Calculations on one impact of a neutral 35 eV Ar atom on rearranged form of bare β-Si3N4(0001) (incident along the normal, aimed at a point 0.1 Å from the highest Si atom, on a line that passes 0.10 Å from Si 0.6 Å below the top and 1.66 Å from N at the top, slab at 0 K, depths below the host's highest atom, negative above it) with r2SCAN molecular dynamics (remark: one trajectory, not a mean) yield a distance from the projectile to its nearest atom (at 1 fs) of 3.58 Å, a distance from the projectile to its nearest atom (at 6 fs) of 3.02 Å, a distance from the projectile to its nearest atom (at 11 fs) of 2.49 Å, a distance from the projectile to its nearest atom (at 16.2 fs) of 1.85 Å, a distance from the projectile to its nearest atom (at 22.2 fs) of 1.41 Å and a distance from the projectile to its nearest atom (at 23.5 fs) of 1.44 Å.

Calculations on one impact of a neutral 25 eV Kr atom on amorphous SiO$_2$ with free OH at a surface density of 1.4 groups/nm² (normally incident, aimed 0.34 Å from O at depth 0.6 Å and 1.46 Å from Si at depth 1.2 Å, substrate temperature 0 K, depths relative to the highest substrate atom, negative above it) with r2SCAN molecular dynamics (remark: one trajectory, not a mean; a learned potential made the glass) yield a distance from the projectile to its nearest atom (at 59.7 fs) of 2.13 Å, a distance from the projectile to its nearest atom (at 79.2 fs) of 2.33 Å, a distance from the projectile to its nearest atom (at 149.7 fs) of 3.32 Å, a distance from the projectile to its nearest atom (at 250.2 fs) of 2.64 Å, a distance from the projectile to its nearest atom (at 398.7 fs) of 2.75 Å and a distance from the projectile to its nearest atom (at 560.7 fs) of 2.84 Å.

Calculations on one impact of a neutral 25 eV Ar atom on O/Mo(110) (2×1), θ = 0.5 ML, threefold-hollow adsorption (impinging along the normal, 0.1 Å off the middle of the widest gap between top atoms, lateral distances 1.57 Å to Mo sitting 0.1 Å below the top and 1.60 Å to Mo sitting 0.1 Å below the top, 0 K slab, depths referenced to the host's top atom (positive below, negative above)) with r2SCAN molecular dynamics (remark: one trajectory, not a mean) yield a distance from the projectile to its nearest atom (at 35.7 fs) of 1.81 Å, a distance from the projectile to its nearest atom (at 68 fs) of 2.46 Å, a distance from the projectile to its nearest atom (at 119 fs) of 2.77 Å, a distance from the projectile to its nearest atom (at 137 fs) of 2.94 Å, a distance from the projectile to its nearest atom (at 155 fs) of 3.19 Å and a distance from the projectile to its nearest atom (at 191 fs) of 3.83 Å.

Calculations on one impact of a neutral 25 eV Ar atom on fluorinated monoclinic HfO2(-111), with 18.3 F per nm², after adding 3.1 HF per nm² (normal incidence, aimed 0.1 Å from the highest Hf atom, on a line passing 0.82 Å from an F 1.7 Å above the top and 0.10 Å from an Hf at the top, slab at 0 K, depths below the host's highest atom, negative above it) with r2SCAN molecular dynamics (remark: one trajectory, not a mean) yield a distance from the projectile to its nearest atom (at 1.2 fs) of 3.23 Å, a distance from the projectile to its nearest atom (at 7.1 fs) of 2.60 Å, a distance from the projectile to its nearest atom (at 13 fs) of 2.02 Å, a distance from the projectile to its nearest atom (at 20.4 fs) of 1.64 Å, a distance from the projectile to its nearest atom (at 29.5 fs) of 2.27 Å and a distance from the projectile to its nearest atom (at 39.8 fs) of 1.98 Å.

With r2SCAN molecular dynamics, we obtain for one impact of a neutral 25 eV Xe atom on Si(100)-(2×1):Br with one Br per dimer Si atom (incident at 0° to the surface normal, trajectory 0.93 Å from Br (height 2.1 Å above the top) and 0.70 Å from a top-level Si, 0 K slab, depth zero at the host's highest atom and increasing inward) (remark: one trajectory, not a mean) a distance from the projectile to its nearest atom (at 65 fs) of 2.62 Å, a distance from the projectile to its nearest atom (at 85.4 fs) of 2.93 Å, a distance from the projectile to its nearest atom (at 139.3 fs) of 2.97 Å, a distance from the projectile to its nearest atom (at 223.3 fs) of 3.01 Å, a distance from the projectile to its nearest atom (at 301.3 fs) of 3.57 Å and a distance from the projectile to its nearest atom (at 367.3 fs) of 4.18 Å.